Compound	Symmetry	System	Method	Remark	Directional harmonic mean hole mass ⟨1/m$_{h}$*⟩⁻¹ [m_0]
LaTeCl	P4/nmm, no. 129	-3.6% [110] uniaxial strain	r2SCAN	doubtful: two programs disagree under PBEsol	0.547